{"compound": "interstitial O atom close to the interface between SiO2 and 4H-SiC(11-20)", "system": "distance to interface 1 = 0.8 Å, in a-SiO2, CN(Si) = 2 at q = 0, CN(Si) = 2 at q = -2", "method": "HSE", "remark": "one site in one model; includes a wider rearrangement of the stack; the defect moves or rebonds away from this site; not converged with the cell's size; its depth differs with its charge; this method missed its lab check", "transition level above valence band of 4H-SiC (0/-2) [eV]": 2.16, "transition level below conduction band of 4H-SiC (0/-2) [eV]": 0.98, "transition level above valence band of amorphous SiO2 (0/-2) [eV]": 4.55, "transition level below conduction band of amorphous SiO2 (0/-2) [eV]": 2.93}